Simulation summary

r2SCAN+U gives cubic Co4Ag3YO12 (Im-3) a ΔE_f of -1.18 eV atom⁻¹.

r²SCAN gives hexagonal LaSr3 (P63/mmc) a Sr 4d projected DOS at the Fermi level (states/eV per Sr atom) of 0.82, a La 5d projected DOS at the Fermi level (states/eV per La atom) of 2.49 and a La 4f projected DOS at the Fermi level (states/eV per La atom) of 0.051.

r²SCAN predicts that monoclinic Zr2MgSe4 (P2/m) has an average QTAIM atomic volume of Mg of 5.9 Å3, an average QTAIM atomic volume of Zr of 14.3 Å3 and an average QTAIM atomic volume of Se of 31.4 Å3.

r²SCAN predicts that monoclinic CsSO3Cl (P21/c) has a ΔE_f of -1.64 eV atom⁻¹.

r2SCAN+U+rVV10 predicts that RbBiCuCl6 (C2) has an energy separation between the spin-up and spin-down valence band maxima of 0.05 eV and a spin splitting between the conduction band edges of 2.96 eV.

r²SCAN predicts that Nb2IrGa (Pmmm) has a bare plasma frequency ω_pl of 5.79 eV, a r.m.s. Fermi speed of 6.23 ×10⁵ m/s, a product of resistivity and mean free path of 9.84 ×10⁻¹⁶ Ω m², a lowest plasma frequency ω_p of 5.25 eV, a maximum Drude plasma frequency of 6.18 eV and a ρλ product along the best axis of 8.67 ×10⁻¹⁶ Ω m².

r2SCAN+rVV10 predicts that rhombohedral CdNa3K3Cl8 (R-3m) has a Na quadrupolar coupling constant C_Q (absolute value) of 0.677 MHz, a highest zero-field quadrupole resonance frequency of the Na nuclei of 0.341 MHz, a zz component of the Cd electric-field-gradient tensor in its principal axis system of 1.23 ×10²¹ V/m² and an asymmetry parameter η of the Cd EFG tensor of 0.00.

r²SCAN gives monazite-type CrSrO4 an electron density-of-states effective mass of 21 m_0, a N_c at 300 K of 2.4e+21 cm⁻³, an E_CB2 − E_CB1 of 0.00 eV, an effective mass (holes) of 6.9 m_0, a hole DOS effective mass of 6.4 m_0 and an effective density of states in the valence band at 300 K of 4.1e+20 cm⁻³.

HSE06 predicts that C12H30Cl3CoN6 (R-3) has a calculated direct band gap of 3.83 eV and a calculated energy gap including spin-orbit interaction of 3.80 eV.

r²SCAN predicts that YPdAl4Ge2 (R-3m) has an Im ε_inter at ħω = 0.5 eV of 14, an Im ε_inter at ħω = 0.75 eV of 25, an Im ε_inter at ħω = 1 eV of 15, an Im ε_inter at ħω = 1.25 eV of 14, an Im ε_inter at ħω = 1.5 eV of 11 and an Im ε_inter at ħω = 2 eV of 23.

r²SCAN predicts that monoclinic Sn2Be2As3P (C2) has a 11 component of the elastic stiffness tensor in Voigt notation of 133 GPa, a 12 component of the elastic stiffness tensor in Voigt notation of 46.6 GPa, a 13 component of the elastic stiffness tensor in Voigt notation of 31.2 GPa, a 22 component of the elastic stiffness tensor in Voigt notation of 117 GPa, a 23 component of the elastic stiffness tensor in Voigt notation of 48.2 GPa and a 33 component of the elastic stiffness tensor in Voigt notation of 133 GPa.

r²SCAN gives trigonal Sn2CoLa6S14 (P3) an effective density of states in the valence band at 300 K of 3.9e+20 cm⁻³, an energy separation to the next valence band of the same spin of 0.00 eV and an E_VBM − E_VBM(opposite spin) of 0.00 eV.

r2SCAN+rVV10 gives orthorhombic Hg2TlCsSe4 (I222) a zz component of the Cs electric-field-gradient tensor in its principal axis system of 4.58 ×10²¹ V/m², an asymmetry parameter η of the Cs EFG tensor of 0.21, a Cs quadrupolar coupling constant C_Q (absolute value) of 0.380 MHz, a highest zero-field quadrupole resonance frequency of the Cs nuclei of 0.081 MHz, a zz component of the Tl electric-field-gradient tensor in its principal axis system of -2.75 ×10²¹ V/m² and an asymmetry parameter η of the Tl EFG tensor of 0.90.

HSE06 gives Cd(VO)2(PO4)2 (Fdd2) a calculated E_g of 3.21 eV.

r2SCAN+rVV10 predicts that InSnBi2 (Fm-3m) has a mean net atomic charge of In from Bader analysis of 0.21 e, a mean net atomic charge of Sn from Bader analysis of 0.11 e and a mean net atomic charge of Bi from Bader analysis of -0.16 e.

r2SCAN+U gives orthorhombic HfMnRbF7 (Cmcm) a hull distance of 0.0 meV/atom, a crystallographic density D_x of 4.98 g/cm^3 and an energy of formation including the spin-orbit interaction of -3.609 eV atom⁻¹.

r2SCAN+U predicts that rhombohedral MoV2HfO6 (R3) has a band gap pressure coefficient of -5.8 meV/GPa, a calculated change in band gap per unit volumetric strain of 1.14 eV, a calculated dE_g^dir/d ln V of 0.88 eV, a logarithmic derivative of the magnetic moment with respect to volume of 0.34 and an inverse volume compressibility of 194 GPa.

r²SCAN gives monoclinic NpUSr2N6 (C2/m) a zz component of the Sr electric-field-gradient tensor in its principal axis system of -2.17 ×10²¹ V/m², an asymmetry parameter η of the Sr EFG tensor of 0.12, a Sr quadrupolar coupling constant C_Q (absolute value) of 16.0 MHz and a highest zero-field quadrupole resonance frequency of the Sr nuclei of 2.67 MHz.

r2SCAN+rVV10 predicts that HfZrSe4 (C2/m) has a hole mass along the b-axis of 0.26 m_0, a m_h* (∥ c) of 0.26 m_0 and a m_h* normal to the bc plane of 1.8 m_0.

r2SCAN+rVV10 gives monoclinic La4GePS2 (P2/m) a zz component of the Ge electric-field-gradient tensor in its principal axis system of 0.75 ×10²¹ V/m², an asymmetry parameter η of the Ge EFG tensor of 0.10, a Ge quadrupolar coupling constant C_Q (absolute value) of 3.56 MHz, a highest zero-field quadrupole resonance frequency of the Ge nuclei of 0.593 MHz, a zz component of the P electric-field-gradient tensor in its principal axis system of 0.74 ×10²¹ V/m² and an asymmetry parameter η of the P EFG tensor of 0.50.

r2SCAN+rVV10 predicts that KSr3Br7 (C2/m) has a shortest Sr–Br bond length of 2.98 Å and a shortest K–Br bond length of 3.25 Å.

r²SCAN predicts that orthorhombic WSc3B7 (Cmcm) has an Im ε_inter at ħω = 3 eV of 14 and an Im ε_inter at ħω = 5 eV of 8.5.

r²SCAN gives tetragonal InNbFe2 (P4/mmm) a ΔE_f of 0.09 eV atom⁻¹.

r2SCAN+U gives monoclinic V2O3F3 (C2) an electron density-of-states effective mass of 8.2 m_0, a N_c at 300 K of 5.9e+20 cm⁻³, an energy separation to the next conduction band of the same spin of 0.03 eV, an effective mass (holes) of 10 m_0, a hole DOS effective mass of 15 m_0 and an effective density of states in the valence band at 300 K of 1.4e+21 cm⁻³.